MoAl5 [P6322], Ru substituting for Al (site 2 of 3), 1 in 40
functional: N12
mean density of states in a window of roughly ±0.4 eV centred on EF: 0.278 states/eV per atom